{"compound": "a 5-layer stack of WSe2 in AbA CaC AbA CaC AbA stacking", "system": "sites lettered from the bottom, anions in capitals", "method": "r2SCAN+rVV10", "remark": "not checked against measurements", "conduction band minimum at 0.56 of the way along Γ–K relative to the top vacuum level [eV]": -3.836, "share of the CBM partial charge density in layer 1 from the bottom [%]": 8, "share of the CBM partial charge density in layer 2 from the bottom [%]": 27, "share of the CBM partial charge density in layer 3 from the bottom [%]": 29, "share of the CBM partial charge density in layer 4 from the bottom [%]": 27, "share of the CBM partial charge density in layer 5 from the bottom [%]": 8}
{"compound": "a 5-layer stack of BN in Ab Bc Cb Ac Ca stacking", "system": "sites lettered from the bottom, anions in capitals", "method": "r2SCAN+rVV10", "remark": "not checked against measurements", "CBM energy at the M point referenced to the top-surface vacuum level [eV]": -1.368, "share of the CBM partial charge density in layer 1 from the bottom [%]": 8, "share of the CBM partial charge density in layer 2 from the bottom [%]": 36, "share of the CBM partial charge density in layer 3 from the bottom [%]": 38, "share of the CBM partial charge density in layer 4 from the bottom [%]": 15, "share of the CBM partial charge density in layer 5 from the bottom [%]": 2}
{"compound": "multilayer MoS2 (layers: 5, stacking: AbA CaC AcA CaC AbA)", "system": "sites lettered from the bottom, anions in capitals", "method": "rev-vdW-DF2 with spin-orbit coupling", "remark": "not checked against measurements", "conduction band minimum at 0.53 of the way along Γ–K relative to the top vacuum level [eV]": -4.665, "share of the CBM partial charge density in layer 1 from the bottom [%]": 6, "share of the CBM partial charge density in layer 2 from the bottom [%]": 27, "share of the CBM partial charge density in layer 3 from the bottom [%]": 33, "share of the CBM partial charge density in layer 4 from the bottom [%]": 27, "share of the CBM partial charge density in layer 5 from the bottom [%]": 6}